{"compound": "diamond-cubic Ge", "space_group": "No. 227", "system": "oxygen interstitial paired with a substitutional arsenic dopant, defect charge +1, lattice constants taken from experiment", "method": "DFT-r2SCAN", "remark": "such values missed their lab check; one k-point can split like atoms by about 0.3 eV", "initial-state chemical shift of the germanium 2p binding energy, referenced to the perfect lattice, for the atom with the higher value of 2 distinct kinds lying 3.6 Å from the centre of the defect [eV]": 0.28, "initial-state Ge 2p core-level binding-energy shift relative to the perfect crystal (single atom 3.7 Å from the defect center, lower value of the 2 inequivalent sites at that distance) [eV]": 0.28, "initial-state chemical shift of the germanium 2p binding energy, referenced to the perfect lattice, for the atom with the higher value of 2 distinct kinds lying 3.7 Å from the centre of the defect [eV]": 0.43, "defect-induced change in the 2p binding energy of one germanium atom 3.9 Å from the center of the defect (initial-state model, relative to the perfect crystal) [eV]": -0.02, "defect-induced change in the 2p binding energy of one germanium atom 4.0 Å from the center of the defect (initial-state model, relative to the perfect crystal) [eV]": 0.00, "defect-induced change in the 2p binding energy of one germanium atom 4.3 Å from the center of the defect (initial-state model, relative to the perfect crystal) [eV]": 0.24}